HSE06 predicts that SrCPH<sub>6</sub>I<sub>3</sub> [Pm, #6] has a calculated lowest direct bandgap of 4.86 eV, a calculated E<sub>g</sub>^SOC of 4.51 eV and a calculated direct band gap with SOC of 4.57 eV.

HSE06 gives K2Cr2O7 [P-1] a calculated lowest direct bandgap of 4.26 eV and a calculated E<sub>g</sub>^SOC of 4.26 eV.